Formula & Symmetry & System & Method & Remark & Result \\
\hline
AlN & - & substitutional chlorine impurity at the nitrogen site (Cl$_\text{N}$), 1×10²⁰ cm⁻³ neutral defects, Cl displaced from the lattice site after relaxation & PBEsol (partly with r2SCAN force constants) + T-matrix and Boltzmann transport & the same calculation in r2SCAN missed its lab check; the change in the bonds probably reaches beyond the atoms calculated & average defect scattering rate of 2 THz phonons from mass contrast alone 0.088 ns⁻¹; average defect scattering rate of 3 THz phonons from mass contrast alone 0.49 ns⁻¹; average defect scattering rate of 4 THz phonons from mass contrast alone 1.8 ns⁻¹; average defect scattering rate of 6 THz phonons from mass contrast alone 18 ns⁻¹; average defect scattering rate of 8 THz phonons from mass contrast alone 24 ns⁻¹; average defect scattering rate of 12 THz phonons from mass contrast alone 21 ns⁻¹ \\
SOCl2 adsorbed on Si(100)-(2×1), with one Cl on each dimer atom & - & coverage 0.85 per nm², intact & r2SCAN+rVV10 & not checked against measurements; at best metastable, as a reacted form is lower in r2SCAN+rVV10 & E$_{ads}$ (negative for stable adsorption) -0.30 eV \\
clean Ru(0001) & - & reaction HfCl4 → HfCl4* (between the inhibitors) at a full inhibitor layer of ethanol (bound by EtOH → C2H5O* + ½ H2; 5.7 per nm²), 1.57 nm² periodic slab, gas held at 10 Pa & transition-state theory on r2SCAN+rVV10 & not checked against measurements; from a constrained structure, not a true saddle; the inhibitors move aside, over an unknown barrier; the top may be a constrained point on the way into the layer; with estimated vibrations & Arrhenius activation energy referenced to the adsorbed state at 250 °C 0.10 eV; log10 of the attempt frequency for reaction from the adsorbed state in s⁻¹ at 250 °C 12.1; log10(k/s⁻¹) from the adsorbed state at 250 °C 11.1; log10(k$_{rev}$/s⁻¹) at 250 °C -7.3; log10 of the reactive sticking probability at 250 °C -4.3 \\
H interstitial in 3:1:1 (In:Ga:Zn) amorphous In-Ga-Zn oxide & - & charge +1, H bonded to an O whose neighbours are Ga at 1.93 Å, Ga at 2.11 Å, In at 2.62 Å, next O at 1.91 Å from the H & r2SCAN & a learned potential made the glass; this method's wavenumbers just missed their lab check & harmonic O–H stretch wavenumber 3421 cm^-1; length of the O–H bond 0.983 Å; q$_{Bader}$(H) 0.61 e \\
SiH$_3$CH$_3$(ads) → SiH$_2$CH$_3$(ads) + H(ads) on Si-terminated tetragonal MoSi$_2$(112) & - & - & RPBE//rev-vdW-DF2 & the reactant is unbound in this method, so this means little & activation energy from the adsorbed reactant 0.51 eV \\
cell of 16 MgO formula units in the NaCl structure with 2 Be substituting for Mg & - & one quasi-random atomic arrangement, (001) film strained +1% along both in-plane directions, symmetry P1, pseudo-cubic axes ordered a ≤ b & PBEsol on r2SCAN+rVV10 geometries & this method missed its lab check & optical dielectric constant ε$_{opt}$ (E ∥ a) 3.19; relative permittivity at optical frequencies for E ∥ b 3.21; optical permittivity ε$_∞$ along c 3.17 \\
gaseous [Cu(OtBu)]2 & - & - & ωB97M-V//PBE0-D3(BJ) & - & ground-state spin multiplicity, M = 2S + 1 1 \\
4H-SiC & P63mc & Ir on Si's site, on the 2b site with 4 C neighbours at a mean 1.89 Å & HSE06 & - & ZPL for capture of a valence-band hole (initial charge state 0) 1.76 eV; Franck-Condon shift d$_{FC}$ for capture of a hole by a center of charge 0 0.30 eV; avg. phonon energy (h⁺ capture at q = 0) 86 meV; lower bound on the electron–phonon coupling strength (Huang–Rhys S) for hole capture at defect charge 0 3.5; classical barrier for nonradiative hole capture in charge state 0 1.79 eV; emission peak energy for radiative hole capture in charge state 0 1.46 eV \\
NbBe3 & R-3m & r2SCAN structure & r2SCAN + spin-orbit coupling & - & mean Fermi velocity v$_F$ 4.19 ×10⁵ m/s \\
(001)-oriented polar orthorhombic ZrO$_2$ (space group Pca2_1) between short-circuited boron-terminated ZrB$_2$(0001) electrodes & - & 8 cation planes thick, AlB2-type ZrB2 strained to fit the film, abrupt single-domain model, polarization counted from cubic fluorite, at the interface that the polarization points toward & r2SCAN+rVV10 & not checked against measurements; the film reconstructed here & vertical distance between the outermost film cations and the electrode's surface plane 2.27 Å; buckling of the first electrode layer 0.49 Å; total Bader charge in the interface-side half of the electrode slab -0.62 e/nm²; mean Bader charge q$_{Bader}$ of the film's outermost O -1.39 e; maximum protrusion of film oxygen beyond the film's outermost cations 1.12 Å \\
the reaction AlH* → Al* + H* on Rh(111) & - & - & rev-vdW-DF2 & this method missed its lab check; an earlier saddle may be higher & activation energy from the adsorbed reactant 0.11 eV \\
amorphous sp²-bonded BN & - & one He atom, at one cell's lowest site, centred 2.9 Å from the nearest atom of the undisturbed glass, closest contact He to B 2.90 Å & r2SCAN+rVV10 & not checked against measurements; the glass is a bond-switching model & insertion energy (from the gas phase, negative when bound) -0.04 eV; zero-point energy correction to the solution energy 0.02 eV \\